Computed values

amorphous indium gallium zinc oxide with an atomic ratio of In:Ga:Zn = 3:2:1, In atom (bonded to 5 O; 3.91 Å from the defect) at an O vacancy holding two H (charge 0; as two H on metals; the missing O was bonded to 1 In, 1 Ga and 1 Zn; nearest metals Ga at 1.8 Å, Zn at 1.9 Å, In at 2.2 Å, Ga at 3.2 Å and Ga at 3.5 Å)
functional: r2SCAN
remark: not checked against measurements; a learned potential made the glass; with the core hole its sign may differ
ΔE_B(In 1s, initial state) with respect to the pristine-film In average: 0.35 eV
In 1s binding energy shift in the initial-state approximation, relative to the same atom without the defect: 0.23 eV

amorphous In-Ga-Zn oxide (In:Ga:Zn = 2:3:1), In atom (bonded to 5 O and 1 H; to 6 O without the defect; 2.31 Å from the defect) at an O vacancy holding one H (charge +1; as H on metal; the missing O was bonded to 2 In and 2 Ga; nearest metals Ga at 1.9 Å, Ga at 2.4 Å, In at 2.4 Å, In at 2.8 Å and In at 3.4 Å)
functional: r2SCAN
remark: not checked against measurements; a learned potential made the glass; without the cell's charged background, about 0.2 eV higher per unit of positive charge; with the core hole its sign may differ
ΔE_B(In 1s, initial state) with respect to the pristine-film In average: -0.14 eV
In 1s binding energy shift in the initial-state approximation, relative to the same atom without the defect: 0.10 eV

a-InZnO (In:Zn = 2:1), In atom (with a share of the trapped electrons; neighbours O at 2.19, 2.20, 2.21 and 2.21 Å; nearest metal Zn at 2.62 Å; 3.95 Å from the defect) at interstitial H (charge -1; as a hydroxyl; nearest metals Zn at 2.5 Å, In at 2.6 Å, In at 2.6 Å, Zn at 2.7 Å and In at 2.9 Å)
functional: r2SCAN
remark: not checked against measurements; a learned potential made the glass; it may ionize in a larger cell; metals trap two of the electrons, and in HSE06 such forms are almost never as stable as charge +1; includes a lasting rearrangement of the glass; without the cell's charged background, about 0.2 eV higher per unit of positive charge; with the core hole its sign may differ
ΔE_B(In 1s, initial state) with respect to the pristine-film In average: 0.12 eV
In 1s binding energy shift in the initial-state approximation, relative to the same atom without the defect: 0.10 eV

a-InGaO (In:Ga = 3:1), In atom (with a share of the trapped electrons; neighbours O at 2.19, 2.24, 2.27, 2.58 and 2.64 Å; nearest metal In at 3.08 Å; 1.48 Å from the defect) at an O vacancy (charge 0; the missing O was bonded to 3 In and 1 Ga; nearest metals In at 1.5 Å, In at 2.4 Å, Ga at 2.5 Å, In at 2.6 Å and In at 2.8 Å)
functional: r2SCAN
remark: not checked against measurements; a learned potential made the glass; it may ionize in a larger cell; includes a lasting rearrangement of the glass; with the core hole its sign may differ
ΔE_B(In 1s, initial state) with respect to the pristine-film In average: 0.41 eV
In 1s binding energy shift in the initial-state approximation, relative to the same atom without the defect: 0.54 eV

amorphous indium gallium zinc oxide with an atomic ratio of In:Ga:Zn = 4:1:1, In atom (bonded to 5 O; 3.93 Å from the defect) at interstitial H (charge -1; as a hydroxyl; nearest metals In at 2.5 Å, In at 2.5 Å, Zn at 2.5 Å, In at 2.8 Å and In at 3.0 Å)
functional: r2SCAN
remark: not checked against measurements; a learned potential made the glass; metals trap two of the electrons, and in HSE06 such forms are almost never as stable as charge +1; includes a lasting rearrangement of the glass; without the cell's charged background, about 0.2 eV higher per unit of positive charge; with the core hole its sign may differ
ΔE_B(In 1s, initial state) with respect to the pristine-film In average: 0.39 eV
In 1s binding energy shift in the initial-state approximation, relative to the same atom without the defect: -0.06 eV

a-InZnO (In:Zn = 5:1), In atom (bonded to 5 O and 1 H; to 6 O without the defect; 2.05 Å from the defect) at an O vacancy holding one H (charge +1; as H on metal; the missing O was bonded to 3 In; nearest metals In at 2.0 Å, In at 2.0 Å, In at 2.2 Å, Zn at 3.3 Å and In at 3.6 Å)
functional: r2SCAN
remark: not checked against measurements; a learned potential made the glass; without the cell's charged background, about 0.2 eV higher per unit of positive charge; with the core hole its sign may differ
ΔE_B(In 1s, initial state) with respect to the pristine-film In average: -0.01 eV
In 1s binding energy shift in the initial-state approximation, relative to the same atom without the defect: 0.65 eV

amorphous indium gallium zinc oxide with an atomic ratio of In:Ga:Zn = 10:1:1, In atom (bonded to 5 O; 2.57 Å from the defect) at interstitial H (charge +1; as a hydroxyl; nearest metals In at 2.5 Å, In at 2.6 Å, In at 2.6 Å, In at 2.8 Å and In at 3.1 Å)
functional: r2SCAN
remark: not checked against measurements; a learned potential made the glass; includes a lasting rearrangement of the glass; without the cell's charged background, about 0.2 eV higher per unit of positive charge; with the core hole its sign may differ
ΔE_B(In 1s, initial state) with respect to the pristine-film In average: 0.22 eV
In 1s binding energy shift in the initial-state approximation, relative to the same atom without the defect: 0.03 eV

amorphous form of In2O3, In atom (bonded to 6 O; 3.54 Å from the defect) at interstitial H (charge -1; as a hydroxyl; nearest metals In at 2.6 Å, In at 2.7 Å, In at 2.7 Å, In at 2.9 Å and In at 3.5 Å)
functional: r2SCAN
remark: not checked against measurements; a learned potential made the glass; it may ionize in a larger cell; metals trap two of the electrons, and in HSE06 such forms are almost never as stable as charge +1; includes a lasting rearrangement of the glass; without the cell's charged background, about 0.2 eV higher per unit of positive charge; with the core hole its sign may differ
ΔE_B(In 1s, initial state) with respect to the pristine-film In average: -0.80 eV
In 1s binding energy shift in the initial-state approximation, relative to the same atom without the defect: -0.09 eV

amorphous indium gallium zinc oxide with an atomic ratio of In:Ga:Zn = 3:1:1, In atom (bonded to 5 O; 3.98 Å from the defect) at an O vacancy with one H 2.7 Å away (charge -1; as H on metal; the missing O was bonded to 2 In and 1 Ga; the metals nearest to the vacant site are In at 1.5 Å, Ga at 1.7 Å, In at 2.9 Å, Zn at 3.2 Å and In at 3.3 Å)
functional: r2SCAN
remark: not checked against measurements; a learned potential made the glass; metals trap two of the electrons, and in HSE06 such forms are almost never as stable as charge +1; includes a lasting rearrangement of the glass; without the cell's charged background, about 0.2 eV higher per unit of positive charge; with the core hole its sign may differ
ΔE_B(In 1s, initial state) with respect to the pristine-film In average: 0.13 eV
In 1s binding energy shift in the initial-state approximation, relative to the same atom without the defect: -0.25 eV